DFT results

According to DFT (r2SCAN), an interstitial Ni impurity in hydrogenated silicon nitride dielectric (amorphous SiN:H, [H] = 20 at.%) (charge 0 e, most stable site in each amorphous cell, cell-averaged) (remark: this method missed its lab check; the glass is a bond-switching model) has a distance from Ni to its nearest neighbor of 1.51 angstrom.